PBEsol on HSE06 geometries run on baddeleyite (ZrO2), complex of Ge on the Zr site and Ge on the Zr site, charge +1, spin 1/2, about Ci symmetry, nucleus: Zr with 7 O at 2.03 to 2.44 Å, 3.92 Å from the atom with the most spin, mean of 2 alike finished: quadrupole coupling eQVzz/h of ⁹¹Zr = -37.7 MHz, net spin on the atom (in its Voronoi cell) = 0.000 electrons
PBEsol on HSE06 geometries run on ordered Hf0.5Zr0.5O2 in No. 7, complex of an interstitial H atom and Al on the Hf site, polar orthorhombic phase, Hf and Zr in alternate (001) planes, charge -1, spin 1/2, about C1 symmetry, nucleus: Zr with 7 O at 2.04 to 2.31 Å, 3.55 Å from the atom with the most spin (remark: not checked against measurements; this charge is never the stable one) finished: quadrupole coupling eQVzz/h of ⁹¹Zr = 20.7 MHz
r2SCAN on HSE06 geometries run on monoclinic HfO2 in P21/c, W on Hf's site next to Zr on Hf's site, charge 0, spin 1, about C1 symmetry, nucleus: Zr with 7 O at 2.04 to 2.27 Å, part of the defect, 3.91 Å from the atom with the most spin (remark: not checked against measurements) finished: quadrupole coupling eQVzz/h of ⁹¹Zr = -26.4 MHz
HSE06 run on ZrSiO4 in No. 141, Y on the Zr site, charge 0, spin 1/2, about C1 symmetry, nucleus: Zr with 8 O at 2.06 to 2.31 Å, 2.13 Å from the atom with the most spin (remark: the defect's images may have set the spin's place) finished: quadrupole coupling eQVzz/h of ⁹¹Zr = -21.6 MHz, field-gradient asymmetry η = 0.61, net spin on the atom (in its Voronoi cell) = -0.014 electrons, net s spin on the atom (in its PAW sphere) = -0.003 electrons, net p spin on the atom (in its PAW sphere) = -0.001 electrons, net d spin on the atom (in its PAW sphere) = -0.010 electrons
DD-PBE0 on HSE06 geometries run on AlN, complex of Zr on the Al site and C on the N site, charge +1, spin 1/2, about C3v symmetry, nucleus: Zr with 3 N at 2.04 Å and 1 C at 2.10 Å, part of the defect, 2.1 Å from the atom with the most spin finished: quadrupole coupling eQVzz/h of ⁹¹Zr = -44.9 MHz, net spin on the atom (in its Voronoi cell) = 0.137 electrons
DD-PBE0 on HSE06 geometries run on hexagonal La2O3, complex of an O interstitial and Zr on the La site, charge 0, spin 1/2, about Cs symmetry, nucleus: Zr with 5 O at 2.01 to 2.13 Å, part of the defect, 3.33 Å from the atom with the most spin (remark: this charge is never the stable one) finished: quadrupole coupling eQVzz/h of ⁹¹Zr = 56.3 MHz, net spin on the atom (in its Voronoi cell) = 0.000 electrons
DD-PBE0 on HSE06 geometries run on α-Al2O3, complex of Zr on the Al site and Hf on the Al site, charge +1, spin 1/2, about C3 symmetry, nucleus: Zr with 6 O at 2.02 to 2.18 Å, part of the defect and with the most spin (remark: not checked against measurements) finished: quadrupole coupling eQVzz/h of ⁹¹Zr = -16.8 MHz